formula; method; remark; result
(N_Se)_2 complex on adjacent sites across the thickness of a free-standing 2H-WSe2 single layer; r2SCAN+rVV10; -; charge state with the lowest formation energy at midgap EF 0.00 e
Sb_Sn in free-standing puckered monolayer SnS; dielectric-dependent range-separated hybrid r2SCAN; -; "charge state with the lowest formation energy at midgap EF 1 e; q_max (stable charge states) 1 e; most negative thermodynamically stable charge -1 e"
Si on Hf's site in free-standing monolayer 1T-HfS2; HSE; -; "charge state with the lowest formation energy at midgap EF 0.00 e; q_max (stable charge states) 2 e; most negative thermodynamically stable charge -1 e"
Cr on Mo's site beside a vacancy of Te in free-standing monolayer 2H-MoTe2; r2SCAN+rVV10; -; charge state with the lowest formation energy at midgap EF 0.00 e
Au adatom defect in free-standing monolayer MoS2 (2H phase); dielectric-dependent range-separated hybrid r2SCAN; -; "charge state with the lowest formation energy at midgap EF 0.00 e; q_max (stable charge states) 1 e; most negative thermodynamically stable charge -1 e"
free-standing 2H-MoSe2 monolayer with Rh at the Mo site; rev-vdW-DF2; -; charge state with the lowest formation energy at midgap EF 0.00 e
Zn on Ga's site in free-standing monolayer GaSe; dielectric-dependent range-separated hybrid r2SCAN; -; "charge state with the lowest formation energy at midgap EF -1 e; q_max (stable charge states) 1 e; most negative thermodynamically stable charge -1 e"
a vacancy of Pd in free-standing monolayer PdSe2 (pentagonal); r2SCAN+rVV10; -; charge state with the lowest formation energy at midgap EF 0.00 e
F on N's site in free-standing monolayer h-BN; r2SCAN+rVV10; -; charge state with the lowest formation energy at midgap EF 0.00 e
intralayer W interstitial in freestanding monolayer 2H-WS2 under 2% biaxial compressive strain; dielectric-dependent range-separated hybrid r2SCAN; -; "charge state with the lowest formation energy at midgap EF 0.00 e; q_max (stable charge states) 1 e; most negative thermodynamically stable charge -1 e"
Ni_Se in free-standing monolayer 1T-PtSe2; dielectric-dependent range-separated hybrid r2SCAN; -; "charge state with the lowest formation energy at midgap EF 0.00 e; q_max (stable charge states) 1 e; most negative thermodynamically stable charge -1 e"
an adatom of F on free-standing monolayer 1T-HfSe2; r2SCAN+rVV10; -; charge state with the lowest formation energy at midgap EF -1 e
Se divacancy (both sites in one atomic plane) in a puckered GeSe monolayer in vacuum; rev-vdW-DF2; -; charge state with the lowest formation energy at midgap EF 0.00 e
a vacancy of Ga in free-standing monolayer GaS; r2SCAN+rVV10; -; charge state with the lowest formation energy at midgap EF -1 e
In vacancy (V_In) in an unsupported InSe monolayer; rev-vdW-DF2; -; charge state with the lowest formation energy at midgap EF -1 e
O adatom on a freestanding MoSi2N4 monolayer; rev-vdW-DF2; -; charge state with the lowest formation energy at midgap EF -1 e
a vacancy of Te in free-standing monolayer GaTe; HSE; a charge is only barely stable; "charge state with the lowest formation energy at midgap EF 0.00 e; q_max (stable charge states) 2 e; most negative thermodynamically stable charge -2 e"
Sb on Sn's site beside a vacancy of S in free-standing monolayer 1T-SnS2; r2SCAN+rVV10; -; charge state with the lowest formation energy at midgap EF 1 e
oxygen adatom on free-standing single-layer phosphorene; r2SCAN+rVV10; -; charge state with the lowest formation energy at midgap EF 0.00 e
N_S in free-standing monolayer 1T-ZrS2; rev-vdW-DF2; -; charge state with the lowest formation energy at midgap EF -1 e
Pd_S in free-standing monolayer penta-PdS2; r2SCAN+rVV10; -; charge state with the lowest formation energy at midgap EF 0.00 e
W_Se point defect in 1L Janus WSSe (2H), free-standing; dielectric-dependent range-separated hybrid r2SCAN; -; "charge state with the lowest formation energy at midgap EF 0.00 e; q_max (stable charge states) 1 e; most negative thermodynamically stable charge -1 e"
Sb adatom on freestanding monolayer 1T-ZrSe2; HSE; -; "charge state with the lowest formation energy at midgap EF 1 e; q_max (stable charge states) 2 e; most negative thermodynamically stable charge -1 e"
N_S (inner site) in free-standing monolayer TiS3; dielectric-dependent range-separated hybrid r2SCAN; -; "charge state with the lowest formation energy at midgap EF 0.00 e; q_max (stable charge states) 1 e; most negative thermodynamically stable charge -1 e"
O on As's site in free-standing monolayer arsenene (buckled honeycomb); dielectric-dependent range-separated hybrid r2SCAN; -; "charge state with the lowest formation energy at midgap EF 0.00 e; q_max (stable charge states) 1 e; most negative thermodynamically stable charge -1 e"
C_S in free-standing puckered monolayer GeS; HSE; a charge is only barely stable; "charge state with the lowest formation energy at midgap EF 0.00 e; q_max (stable charge states) 1 e; most negative thermodynamically stable charge -1 e"
Se divacancy (both sites in one atomic plane) in a puckered SnSe monolayer in vacuum; dielectric-dependent range-separated hybrid r2SCAN; -; "charge state with the lowest formation energy at midgap EF 0.00 e; q_max (stable charge states) 2 e; most negative thermodynamically stable charge -2 e"